DFT results

Pb2IrO3 (space group Immm); hybrid DFT (HSE06); calculated band gap: 0.00 eV